orthorhombic La₂Cu₄AsP₂ (#20) by PET-OMat-S (machine-learned potential) -> bulk modulus 91 GPa
tetragonal dititanium carbide (#141) by OFR2 -> density of states within about 0.4 eV of the Fermi level 0.525 states/eV per atom
rhombohedral Eu₂PI (#166), neutral missing I atom, 28-atom cell, from the pure elements by MACE-MPA-0 (machine-learned potential) -> formation energy 3.40 eV
hexagonal nickel nitride, (112̄0) face, 11.4 Å film by r2SCAN+rVV10 -> work function 4.63 eV
Ti5Mo (P-1), (110) surface, 5.3 Å film by DFT-LDA -> work function 3.41 eV
Ba8AgAs5 (I-4), Ge substituting for As (site 1 of 2), 20% Ge by DFT (PBEsol) -> theoretical widest gap near the Fermi level 0.336 eV, theoretical gap between filled and empty levels 0.000 eV
hexagonal Co₄PtNi (#191), (112̄0) face, 6.0 Å film by r2SCAN meta-GGA -> mean distance to the nearest neighbour 2.370 Å, distance between the film's outermost nuclei 4.029 Å, shortest distance between two atoms 2.308 Å
tetragonal Fe₃Pt₂Pd (#123), (101) face, 10.4 Å film by DFT (PBEsol) -> work function 4.65 eV
hexagonal LaPt₂Ag₃ (#191), Sr-for-La substitution, 1 in 6 by HSE06 hybrid DFT -> density of states within about 0.4 eV of the Fermi level 0.269 states/eV per atom
RbPdF₆, (112̄0)-oriented film, about 8 Å thick (on the ordered crystal's own axes), with Br for the outermost F by HSE06 hybrid DFT -> theoretical band gap 0.00 eV
tetragonal Cu₃Sn (#139) by HSE06 hybrid DFT -> density of states within about 0.4 eV of the Fermi level 0.215 states/eV per atom
orthorhombic Zr₆NiSi₅ (#38), middle pair by HSE06 hybrid DFT -> density of states within about 0.4 eV of the Fermi level 0.444 states/eV per atom
Ag2CuAsO4 (P1), H substituting for O (site 3 of 4), 1 in 16 by AM05 (remark: doubtful: it includes the strain energy of another functional's geometry) -> substitution energy 1.42 eV
L12 AuAg₃ by HISS -> theoretical band gap 0.00 eV
monoclinic TlHfS₂F (#11), (010) face, 5.5 Å film by DFT (PBEsol) -> electron affinity 4.47 eV
trigonal InGa₂N₂As (#156) by DFT (PBEsol) -> lattice constant a 3.554 Å, lattice constant c 17.77 Å